First-principles data

## scheelite-type ZrGeO$_4$, vacant germanium site
hybrid DFT (HSE06) results
remark: further charges may be stable
(−2/−4) thermodynamic transition level above the valence band edge: 2.46 eV
(−2/−4) thermodynamic transition level below the conduction band edge: 3.32 eV

## Zn$_{0.743}$Sn$_{0.257}$Se (F$\bar{4}$3m, No. 216), disordered solid solution
hybrid DFT (HSE06) results
remark: The cell didn't keep the structure that is given, since its atoms moved up to 1.4 Å from their sites and it was strained by 7%, so its values are those of a distorted form
theoretical VBM–CBM gap: 1.77 eV

## ordered CaSe$_{0.2}$S$_{0.8}$ (C2/m, No. 12), vacant sulfur site, atomic position 4i: 0.4, 0, 0.1
r²SCAN with HSE06 band edges results
remark: further charges may be stable
number of unpaired electrons per defect of charge +2: 0.00
number of unpaired electrons per defect of charge +1: 1
number of unpaired electrons per defect of charge 0: 0.00

## LaIrSi (P213), (110) surface, ending in La over LaIrSi
DFT (r2SCAN) results
surface energy per unit area: 1.38 J/m2